We ran r²SCAN with HSE06 band edges on an O-site vacancy in inverse spinel SnMg₂O₄ in #74 (Wyckoff position 8h (0, 0.02, 0.24)) (remark: further charges may be stable) and found that its ε(2+/+) − Ev is 2.46 eV, its Ec − ε(2+/+) is 2.02 eV, its ε(+/0) − Ev is 2.82 eV and its Ec − ε(+/0) is 1.66 eV. We ran r²SCAN with HSE06 band edges on substitutional Fe on the Zn site in wurtzite ZnS and found that its ZPL position for electron capture by a center of charge +1 is 2.36 eV, its Franck–Condon relaxation energy on electron trapping by the +1 charge state is 0.26 eV, its mean phonon energy Eph for capture of an electron by the +1 charge state is 33 meV, its S (Huang–Rhys, lower bound) for e⁻ capture at q = +1 is 7.7, its classical barrier height Eb for radiationless electron capture at defect charge +1 is 4.27 eV and its luminescence peak if a centre of charge +1 captures an electron radiatively is 2.10 eV. When a disordered solid solution of Gd₀.₃₇₅Ca₀.₆₂₅TiO₃ in #62 is calculated with r²SCAN+U, the average volume per atom is 11.4 Å^3/atom. We ran HSE06 on a Cu-site vacancy in monoclinic Cu₂GeS₃ (at (0, 0.08, 0), Wyckoff 4a) and found that its ε(0/−) − Ev is 0.06 eV and its Ec − ε(0/−) is 1.14 eV. When substitutional Cl on the S site in BaTeS₃ in #62 (Wyck. 4c, x/a = 0.13, y/b = 0.25, z/c = 0.56) is calculated with r²SCAN+rVV10 with HSE06 band edges, the ZPL energy for hole capture by the 0 charge state is 1.39 eV, the Franck-Condon shift dFC for capture of a hole by a center of charge 0 is 0.80 eV, the mean energy of the phonons coupled to hole capture by a centre of charge 0 is 19 meV, the HR factor S, lower limit (h⁺ capture, charge state 0) is 43.3, the classical activation energy for non-radiative capture of a hole by the defect with charge 0 is 0.11 eV and the emission peak energy for radiative hole capture in charge state 0 is 0.58 eV. We ran r²SCAN with HSE06 band edges on substitutional S on the O site in Al₂O₃ in #33 (at (0.02, 0.82, 0.13), Wyckoff 4a) (remark: further charges may be stable) and found that its ε(4+/2+) − Ev is 1.00 eV, its Ec − ε(4+/2+) is 6.00 eV, its ε(+/0) − Ev is 1.85 eV and its Ec − ε(+/0) is 5.15 eV. We ran r²SCAN+rVV10 with HSE06 band edges on Mg vacancy in MgHgSe2 in P3m1 (in the growth that favours it most) and found that its formation energy (charge -2, Fermi level at VBM) is 2.84 eV. When Pt₃Ba₈P in #166 is calculated with r²SCAN+rVV10, the out-of-plane distance between a layer's outermost nuclei is 3.34 Å, the strain ε of the layer when freed from the bulk is 0.5 %, the center-to-center distance between adjacent layers in the bulk is 7.51 Å and the closest atomic contact between neighboring layers is 4.93 Å. When the (011) surface of Ca2Cu2Ga in Immm (ending in Ca over Cu) is calculated with r2SCAN, the specific surface energy is 0.80 J/m2. We ran r2SCAN on the Al₇Sr₆O₁₆F (110) surface in #122 (terminated by O (out of AlO) over a half layer of Al₂O₄, Al, O, SrO₂, Al (out of AlO) and Sr, from the bulk band edges) and found that its ionization energy is 6.11 eV. We ran HSE06 on the clinopyroxene NaGe₂VO₆ (110) surface (terminated by GeO over O, from the bulk band edges) and found that its ionization energy is 6.78 eV. When the CoSr₂O₄ (001) surface in #139 (terminated by O over Sr) is calculated with r2SCAN, the O surface-atom displacement along the outward normal, referenced to the slab center is -0.01 Å.